First-principles data

We ran r²SCAN on RhPt2AlGa (Cmmm) (SL with (m, n) = (2, 2)) and found that its density is 13.40 g/cm3, its avg. NN distance r_NN is 2.556 Å, its length of lattice vector a is 2.931 Å, its lattice parameter b is 16.81 Å, its c is 11.86 Å and its average bond length from Al to its 13 closest atoms is 2.719 Å.